r2SCAN+rVV10 gives Sr8AuN4 [R-3m] a formation energy of -0.74 eV per atom.
HSE06 predicts that Li2PbGeS4 [I-42m] has a formation energy of -0.90 eV per atom.
r2SCAN+rVV10 predicts that Sr2MnS3 [Pnma] has a formation energy of -2.02 eV per atom.
r²SCAN gives Sr3AsP [P21/c] a formation energy of -1.28 eV per atom.
r²SCAN predicts that Ni3Pd4 [R-3m] has a formation energy of 0.01 eV per atom.
r2SCANh gives Ag2Ga2Se3S [C2] a formation energy of -0.61 eV per atom.
r²SCAN predicts that Ca3Cu6Zn2 [Im-3m] has a formation energy of -0.14 eV per atom.
r²SCAN predicts that PrCr2Si2C [P4/mmm] has a formation energy of -0.41 eV per atom.
r²SCAN predicts that TiNb5C4 [C2/m] has a formation energy of -0.66 eV per atom.
PBEsol gives PaPb3 [Pm-3m] a formation energy of -0.04 eV per atom.
r²SCAN gives cubic SrGeO3 a formation energy of -2.44 eV per atom.
r2SCAN+rVV10 gives La3NiPd [C2/m] a formation energy of -0.42 eV per atom.
r2SCAN+U gives CuZnW2O8 [P1] a formation energy of -1.91 eV per atom.
r²SCAN predicts that InSbSe [Pnma] has a formation energy of -0.47 eV per atom.
r²SCAN predicts that LiMgPdSn-type TiFeCoAl has a formation energy of -0.47 eV per atom.
r²SCAN predicts that Zr6CoAs2 [P-62m] has a formation energy of -0.78 eV per atom.